First-principles data

Crystal & Symmetry & Method & C–H nearest-neighbor distance [angstrom] & O–N nearest-neighbor distance [angstrom] & C–N nearest-neighbor distance [angstrom] \\
\hline
triclinic C$_{14}$H$_{11}$N$_3$O$_2$ & P$\bar{1}$ & r2SCAN+rVV10 & 1.08 & 1.23 & 1.31 \\